DFT results

When Mg(N3)2 (P2/m) is calculated with r2SCAN, the net spin moment is 0.00 Bohr magnetons per atom.
When LiFe2F6 (C2/m) is calculated with PBE, the net spin moment is 0.00 Bohr magnetons per atom.
We ran r2SCAN on CaHg2 (I4/mmm) and found that its net spin moment is 0.00 Bohr magnetons per atom.
We ran r2SCAN+rVV10 on GdBi3O4Cl4 (Pmm2) and found that its net spin moment is 0.00 Bohr magnetons per atom.
We ran PBEsol on ScZrN2 (P4/mmm) and found that its net spin moment is 0.00 Bohr magnetons per atom.
When Lu7Ag6F27 (P-6) is calculated with HSE06, the net spin moment is 0.00 Bohr magnetons per atom.
We ran r2SCAN+U on NiPdF4 (Cmmm) and found that its net spin moment is 0.00 Bohr magnetons per atom.
When SrLaMgRuO6 (P21/m) is calculated with r2SCAN, the net spin moment is 0.00 Bohr magnetons per atom.
When ZnFe3O6 (P1) is calculated with r2SCAN+U, the net spin moment is 0.40 Bohr magnetons per atom.
When KRu3O6 (P-1) is calculated with r2SCAN+rVV10, the net spin moment is 0.00 Bohr magnetons per atom.
When Na2(OH)I (I4/mmm) is calculated with PBE, the net spin moment is 0.00 Bohr magnetons per atom.
We ran PBE on TaCoSi (Pnma) and found that its net spin moment is 0.00 Bohr magnetons per atom.
When pyrite-type CdS2 (Pa-3) is calculated with r2SCAN+rVV10, the net spin moment is 0.00 Bohr magnetons per atom.
When NpF4 (C2) is calculated with r2SCAN, the net spin moment is 0.00 Bohr magnetons per atom.
When HfFe4P2 (P42/mnm) is calculated with r2SCAN, the net spin moment is 1.31 Bohr magnetons per atom.
When AgFeV2O7 (P-1) is calculated with r2SCAN+U, the net spin moment is 0.00 Bohr magnetons per atom.
When La3Lu5O12 (Pm) is calculated with PBE, the net spin moment is 0.00 Bohr magnetons per atom.
When Rb3CrO4 (P21) is calculated with r2SCAN+U (remark: the magnetic order is undecided), the net spin moment is 0.12 Bohr magnetons per atom.
When Fe2SeS3 (P2_1) is calculated with r2SCAN+rVV10, the net spin moment is 0.00 Bohr magnetons per atom.
We ran r2SCAN on CrB3O6 (P6_3/mmc) and found that its net spin moment is 0.00 Bohr magnetons per atom.
We ran r2SCAN+rVV10 on TlCdCl3 (Pm-3m) and found that its net spin moment is 0.00 Bohr magnetons per atom.
We ran r2SCAN on TaFeRu2 (Fm-3m) and found that its net spin moment is 1.19 Bohr magnetons per atom.
When NbCoGeH (P4/nmm) is calculated with r2SCAN, the net spin moment is 0.00 Bohr magnetons per atom.
We ran r2SCAN on EuGa2 (Imma) and found that its net spin moment is 2.36 Bohr magnetons per atom.
We ran r2SCAN+D4 on LiH2PO4·H2O (P1) and found that its net spin moment is 0.00 Bohr magnetons per atom.
When P2NHBr6 (P1) is calculated with r2SCAN+D3, the net spin moment is 0.00 Bohr magnetons per atom.
We ran PBE0 on KMg(CO3)(HCO3)·H2O (P1) and found that its net spin moment is 0.00 Bohr magnetons per atom.
When Mg2CdBi2 (P3m1) is calculated with PBEsol, the net spin moment is 0.00 Bohr magnetons per atom.
We ran HSEsol on CsBaBr3 (R3c) and found that its net spin moment is 0.00 Bohr magnetons per atom.
When RbBrCl4 (I4/mcm) is calculated with PBE, the net spin moment is 0.00 Bohr magnetons per atom.
When Co(OH)2 (P-3m1) is calculated with HSE06, the net spin moment is 0.00 Bohr magnetons per atom.
We ran r2SCAN on HoHgCd (Immm) (remark: 4f moments left out; the magnetic order is undecided) and found that its net spin moment is 0.05 Bohr magnetons per atom.